According to r²SCAN, Rh5IrGa6 (space group No. 71) has a reflectance at 450 nm of 47 %, a reflectance at 550 nm of 47 %, a reflectance at 633 nm of 44 % and a reflectance at 650 nm of 44 %.